Zr$_4$Sn$_3$HfC$_2$ (Fmmm) / DFT (PBEsol) (remark: without LO-TO splitting) / ω$_{max}$(Γ) 585 cm^-1
TlMgRbF$_4$ (I4mm), -2.4% biaxial strain in the (001) plane / PET-OMat-S (machine-learned potential) / mean atomic volume 16.8 Å^3/atom